Simulation summary

Crystal & Symmetry & Case & Functional & Remark & Result \\
\hline
sapphire (Al2O3) & - & nearest-neighbor Si(Al)–Ge(Al) pair, charge -1, spin 1/2, about C3 symmetry, nucleus: Si with 6 O at 1.77 to 1.87 Å, part of the defect, 3.29 Å from the atom with the most spin & PBEsol on HSE06 geometries & this charge is never the stable one & net spin on the atom (in its Voronoi cell) 0.000 electrons \\
zincblende GaAs & - & nearest-neighbor Be(Ga)–As(Ga) pair, charge 0, spin 1/2, about Cs symmetry, nucleus: Ga with 4 As at 2.45 to 2.46 Å, 14.16 Å from the atom with the most spin & DD-PBE0 on HSE06 geometries & - & net spin on the atom (in its Voronoi cell) 0.005 electrons \\
monoclinic HfO2 & P21/c & F on O's site next to Nb on Hf's site, charge -1, spin 1/2, on the O site with 3 Hf at a mean 2.08 Å, about C1 symmetry, nucleus: Nb with 6 O at 2.10 to 2.28 Å and 1 F at 2.24 Å, part of the defect and with the most spin & HSE06 & this charge is never the stable one & net spin on the atom (in its Voronoi cell) 0.970 electrons; net s spin on the atom (in its PAW sphere) 0.004 electrons; net p spin on the atom (in its PAW sphere) 0.008 electrons; net d spin on the atom (in its PAW sphere) 0.930 electrons \\
4H-SiC & - & nearest-neighbor Sc(Si)–Mg(Si) pair, 4H polytype, charge +1, spin 2, on the hexagonal site of Si and the quasi-cubic site of Si, about Cs symmetry, nucleus: Sc with 5 C at 2.09 to 2.87 Å, part of the defect, 2.16 Å from the atom with the most spin & PBEsol on HSE06 geometries & the ground state is unsure; not a gapped ground state in this method & net spin on the atom (in its Voronoi cell) 0.136 electrons \\
HfZrO4 & Pc & Sr on Hf's site next to Ta on Hf's site, polar orthorhombic phase, Hf and Zr in alternate (001) planes, charge -2, spin 1/2, about C1 symmetry, nucleus: Zr with 7 O at 2.07 to 2.23 Å, 3.44 Å from the atom with the most spin & DD-PBE0 on HSE06 geometries & - & net spin on the atom (in its Voronoi cell) 0.012 electrons \\
β-Si3N4 & P6_3/m & Pd(Si) center, charge 0, spin 1, about C1 symmetry, nucleus: N with 2 Si at 1.69 Å and 1 Pd at 1.95 Å, 1.95 Å from the atom with the most spin & r2SCAN on HSE06 geometries & the ground state is unsure & net spin on the atom (in its Voronoi cell) 0.178 electrons \\
bixbyite In2O3 & Ia-3 & nearest-neighbor N(O)–Mo(In) pair, charge +1, spin 1/2, on the In site with 6 O at a mean 2.19 Å, about C1 symmetry, nucleus: Mo with 1 N at 1.76 Å and 5 O at 1.99 to 2.21 Å, part of the defect and with the most spin & DD-PBE0 on HSE06 geometries & - & net spin on the atom (in its Voronoi cell) 0.875 electrons \\
diamond cubic Si & Fd-3m & Pt on Si's site next to S on Si's site, charge +1, spin 1/2, about C1 symmetry, nucleus: Si with 4 Si at 2.35 to 2.37 Å, 5.97 Å from the atom with the most spin & r2SCAN on HSE06 geometries & - & net spin on the atom (in its Voronoi cell) 0.026 electrons \\
quartz (SiO2) & P3_221 & nearest-neighbor Zr(Si)–P(Si) pair, charge 0, spin 1/2, about C1 symmetry, nucleus: Si with 4 O at 1.61 to 1.63 Å, 3.02 Å from the atom with the most spin & DD-PBE0 on HSE06 geometries & this charge is never the stable one & net spin on the atom (in its Voronoi cell) 0.011 electrons \\
monoclinic ZrO2 & P21/c & Au on Zr's site, charge -2, spin 1/2, about C1 symmetry, nucleus: Au with 4 O at 2.06 to 2.22 Å, part of the defect and with the most spin & r2SCAN on HSE06 geometries & - & net spin on the atom (in its Voronoi cell) 0.513 electrons \\
wurtzite AlN & - & nearest-neighbor Hf(Al)–Ge(Al) pair, charge -1, spin 1/2, about Cs symmetry, nucleus: Al with 4 N at 1.86 to 1.90 Å, 3.33 Å from the atom with the most spin, mean of 2 alike & PBEsol on HSE06 geometries & - & net spin on the atom (in its Voronoi cell) 0.008 electrons \\
hafnon (HfSiO4) & - & nearest-neighbor Ti(Hf)–Al(Si) pair, charge 0, spin 1/2, about Cs symmetry, nucleus: Si with 4 O at 1.61 to 1.64 Å, 3.88 Å from the atom with the most spin & r2SCAN on HSE06 geometries & - & net spin on the atom (in its Voronoi cell) 0.000 electrons \\
alpha-quartz GeO2 & - & Y(Ge) center, charge 0, spin 1/2, about C1 symmetry, nucleus: Ge with 4 O at 1.74 Å, 3.69 Å from the atom with the most spin & r2SCAN on HSE06 geometries & a lower, rearranged state exists & net spin on the atom (in its Voronoi cell) 0.000 electrons \\
hexagonal La2O3 & P-3m1 & Hf on La's site next to Hf on La's site, charge +1, spin 1/2, about C1 symmetry, nucleus: La with 7 O at 2.38 to 2.73 Å, 3.99 Å from the atom with the most spin & PBEsol on HSE06 geometries & this charge is never the stable one & net spin on the atom (in its Voronoi cell) 0.009 electrons \\
diamond-cubic Ge & Fd-3m & P on Ge's site next to a vacancy of Ge, at the measured lattice, charge -2, spin 1/2, about Cs symmetry, nucleus: Ge with 4 Ge at 2.45 to 2.46 Å, 4.32 Å from the atom with the most spin, mean of 2 alike & HSE06 & probably depends on the cell's size; sensitive to the k-mesh & net spin on the atom (in its Voronoi cell) 0.017 electrons; net s spin on the atom (in its PAW sphere) 0.001 electrons; net p spin on the atom (in its PAW sphere) 0.009 electrons \\
cubic Y2O3 & Ia-3 & nearest-neighbor O(i)–Hf(Y) pair, charge 0, spin 1/2, on the Y site with 6 O at a mean 2.28 Å, about C1 symmetry, nucleus: Y with 7 O at 2.23 to 2.52 Å, 2.52 Å from the atom with the most spin & HSE06 & this charge is never the stable one & net spin on the atom (in its Voronoi cell) 0.005 electrons; net p spin on the atom (in its PAW sphere) 0.005 electrons; net d spin on the atom (in its PAW sphere) 0.004 electrons; net f spin on the atom (in its PAW sphere) 0.002 electrons \\
zircon-type ZrSiO4 & - & nearest-neighbor P(Si)–N(O) pair, charge -1, spin 1/2, about C1 symmetry, nucleus: P with 3 O at 1.55 to 1.57 Å and 1 N at 1.56 Å, part of the defect, 3.68 Å from the atom with the most spin & DD-PBE0 on HSE06 geometries & this charge is never the stable one & net spin on the atom (in its Voronoi cell) 0.006 electrons \\
zincblende InP & - & nearest-neighbor C(P)–C(P) pair, charge +1, spin 1/2, about Cs symmetry, nucleus: P with 4 In at 2.54 to 2.61 Å, 4.88 Å from the atom with the most spin, mean of 2 alike & HSE06 & this charge is never the stable one & net spin on the atom (in its Voronoi cell) 0.030 electrons; net s spin on the atom (in its PAW sphere) 0.004 electrons; net p spin on the atom (in its PAW sphere) 0.014 electrons \\
rutile SnO2 & - & Y(Sn) center, charge +1, spin 1, about C2v symmetry, nucleus: Y with 6 O at 2.12 to 2.40 Å, part of the defect, 2.4 Å from the atom with the most spin & DD-PBE0 on HSE06 geometries & - & net spin on the atom (in its Voronoi cell) -0.011 electrons \\
zincblende GaP & F-43m & nearest-neighbor Zn(Ga)–Mg(Ga) pair, charge -1, spin 1/2, about Cs symmetry, nucleus: P with 4 Ga at 2.35 to 2.37 Å, 3.73 Å from the atom with the most spin, mean of 2 alike & r2SCAN on HSE06 geometries & probably depends on the cell's size & net spin on the atom (in its Voronoi cell) 0.028 electrons \\
hexagonal GaN & - & nearest-neighbor Mn(Ga)–Al(Ga) pair, charge -1, spin 5/2, about C1 symmetry, nucleus: Mn with 4 N at 2.07 to 2.08 Å, part of the defect and with the most spin & PBEsol on HSE06 geometries & - & net spin on the atom (in its Voronoi cell) 4.345 electrons \\
zincblende Si0.5Ge0.5 & - & Mn(Si) center, an ordered alloy, charge +1, spin 1, about Td symmetry, nucleus: Si with 4 Ge at 2.40 Å, 5.55 Å from the atom with the most spin, mean of 6 alike & PBEsol on HSE06 geometries & may be spin-contaminated & net spin on the atom (in its Voronoi cell) -0.002 electrons \\
C & Fd-3m & nearest-neighbor Sn(C)–N(C) pair, charge 0, spin 1/2, about Cs symmetry, nucleus: Sn with 1 N at 1.85 Å and 3 C at 1.88 to 1.92 Å, part of the defect, 2.61 Å from the atom with the most spin & HSE06 & - & net spin on the atom (in its Voronoi cell) 0.005 electrons; net s spin on the atom (in its PAW sphere) -0.002 electrons; net p spin on the atom (in its PAW sphere) -0.006 electrons; net d spin on the atom (in its PAW sphere) 0.007 electrons; net f spin on the atom (in its PAW sphere) 0.007 electrons \\